DFT (r2SCAN) gives the (100) surface of RhCo (Pmmn) (6.5 Å film) a magnetic moment per atom of 1.5 μ_B/atom. DFT (PBE) predicts that a (110)-oriented tetragonal Mn<sub>2</sub>IrAu surface (P4/mmm, No. 123) (7.9 Å thin film) (remark: not the ground state) has a magnetic moment per atom of 2.0 μ_B/atom. DFT (PBEsol) predicts that cubic Ba<sub>2</sub>NbRuO<sub>6</sub> (Fm-3m, No. 225) has a magnetic moment per atom of 0.1 μ_B/atom. DFT (PBE) gives a thin (100)-oriented layer of CoAl<sub>6</sub> (around 9 Å thick, {310} surface in the parent cubic setting, substitutional Fe on the outermost Al sites) a magnetic moment per atom of 0.2 μ_B/atom.